First-principles data

compound, system, functional, remark, result
clean (100)-oriented TiN surface, "surface Ti atom (bonded to 5 N, and to O of the adsorbate; 0.1 Å below the adsorbate-free surface's top heavy atom) beside intact adsorbed BuOH, coverage 0.86 per nm²", RPBE ΔSCF on r²SCAN+rVV10 geometries, "its lab check passed, but had no case like this", ΔE_B(Ti 2p3/2) relative to the substrate line 0.12 eV
bare C54-TiSi2(001), "surface Ti atom (bonded to 7 Si, and to F of the adsorbate; 0.1 Å above the adsorbate-free surface's top heavy atom) beside intact adsorbed MoF6, coverage 0.64 per nm²", r²SCAN ΔSCF on r²SCAN+rVV10 geometries, "its lab check passed, but had no case like this; the thin slab distorts; the surface is metastable, as it has a lower form; partly dissociated, with a bond stretched by over 18%; at best metastable, as a reacted form is lower; a bond of the surface opens", ΔE_B(Ti 2p3/2) relative to the substrate line 0.78 eV; initial-state contribution to the Ti 2p3/2 core-level shift relative to the substrate peak 1.03 eV; final-state term of ΔE_B(Ti 2p3/2) relative to the substrate peak -0.25 eV